Crystal & System & Theory & Remark & Zn 1s binding energy shift without final-state effects, relative to the Zn average in the defect-free film [eV] & Change in the atom's initial-state Zn 1s binding energy on introducing the defect [eV] \\
\hline
a-Ga-Zn-O (cation ratio Ga:Zn = 1:2) & Zn atom (bonded to 3 O; 3.89 Å from the defect) at interstitial H (charge +1; as a hydroxyl; nearest metals Zn at 2.3 Å, Zn at 2.4 Å, Ga at 2.6 Å, Zn at 2.7 Å and Zn at 3.1 Å) & r2SCAN meta-GGA & not checked against measurements; a learned potential made the glass; includes a lasting rearrangement of the glass; without the cell's charged background, about 0.2 eV higher per unit of positive charge; with the core hole its sign may differ & 0.51 & 0.00 \\